DFT results

* intermetallic Ti₇Ru₃Al₄ in P4mm, no. 99: MACE-MPA-0 (machine-learned potential) E_f -0.5 eV/atom
* ordered Mg₀.₅Zn₀.₅Te in P4̄m2, no. 115: LDA E_f -0.6 eV/atom
* intermetallic NiRu₃Al₃ in Cm, no. 8: rSCAN (remark: doubtful: it includes the strain energy of another functional's geometry) E_f -0.5 eV/atom
* hafnium zirconium molybdenum nitride HfZrMoN₃ in P3m1, no. 156: LDA E_f -1.6 eV/atom
* In₄BP₅ in Cm, no. 8: r2SCAN E_f -0.2 eV/atom
* hafnium titanium sulfide Hf₂TiS₆ in P3̄m1, no. 164: r2SCAN+D3(BJ) E_f -1.8 eV/atom
* cobalt palladium silicide Co₂PdSi₆ in P3̄m1, no. 164: r2SCAN (remark: doubtful: it includes the strain energy of another functional's geometry) E_f -0.3 eV/atom
* europium palladium phosphide EuPd₃P in P4/nmm, no. 129: PBE+U E_f -0.8 eV/atom
* SrCoGeO₄ in Pnma, no. 62: PBE+U E_f -2.3 eV/atom
* TaNb2VO10 in P4mm: PBE (remark: doubtful: it includes the strain energy of another functional's geometry) E_f -2.4 eV/atom
* nickel cobalt boride NiCoB in Fmmm, no. 69: PBE E_f -0.2 eV/atom
* Al3Ga5N8 in Pmm2: rev-vdW-DF2 E_f -0.6 eV/atom
* tantalum vanadium carbide TaV₂C₃ in P6̄m2, no. 187: PBE (remark: doubtful: it includes the strain energy of another functional's geometry) E_f -0.4 eV/atom
* IrPdGe2 in P21: PET-OMat-S (machine-learned potential) E_f -0.3 eV/atom
* Ba₃SrO₂Cl₄ in Cm, no. 8: MACE-MPA-0 (machine-learned potential) E_f -2.7 eV/atom
* Mg₂Ge₂N₃Cl₃ in R3, no. 146: r2SCAN E_f -0.8 eV/atom
* ordered YCl₁.₅Br₁.₅ in Pm, no. 6: PBE (remark: doubtful: it includes the strain energy of another functional's geometry) E_f -2.1 eV/atom
* iron silicide Fe₃Si in Pm3̄n, no. 223: TPSS (remark: doubtful: it includes the strain energy of another functional's geometry) E_f -0.3 eV/atom [experimental value: Fe3Si (Fm-3m): formation enthalpy = -93.8 kJ/mol, or -0.243 eV/atom (298 K)]
* Ni₆TaGeSi in P6̄, no. 174: r2SCAN (remark: doubtful: it includes the strain energy of another functional's geometry) E_f -0.2 eV/atom
* Ta₃W₃C₂N in P3, no. 143: PBEsol E_f -0.5 eV/atom
* vanadium cadmium germanide VCd₂Ge in P4/mmm, no. 123: r2SCAN (remark: doubtful) E_f 0.2 eV/atom
* Hf₄Mo₃C₃N₄ in I4mm, no. 107: LDA (remark: doubtful: it includes the strain energy of another functional's geometry) E_f -1.0 eV/atom
* ZrTiS₂Se₂ in P3̄m1, no. 164: rev-vdW-DF2 (remark: doubtful: it includes the strain energy of another functional's geometry) E_f -1.4 eV/atom
* NbZrSnS6 in P3m1: PBEsol (remark: doubtful: it includes the strain energy of another functional's geometry) E_f -0.8 eV/atom
* intermetallic HfMo₂Cr in P2/m, no. 10: PBEsol E_f 0.1 eV/atom
* Na₃Cl₂I in P3̄m1, no. 164: MS2 (remark: doubtful: it includes the strain energy of another functional's geometry) E_f -1.8 eV/atom
* BiInGa2O6 in R-3, R-3 order with 0% unlike pairs: r2SCAN (remark: doubtful: it includes the strain energy of another functional's geometry) E_f -1.8 eV/atom
* CdZn3S2Se2 in P3m1: PBE E_f -0.7 eV/atom
* SrFe2As2 in I4/mmm: SevenNet-0 (machine-learned potential) E_f -0.6 eV/atom
* Au₂ZnSiH₈ in P3m1, no. 156: PBE+D3(BJ) E_f 0.4 eV/atom
* Co₄SiP₈ in I4₁/a, no. 88: PBE E_f -0.2 eV/atom
* tantalum titanium nitride Ta₄Ti₂N₃ in C2/m, no. 12: LDA (remark: doubtful: it includes the strain energy of another functional's geometry) E_f -1.4 eV/atom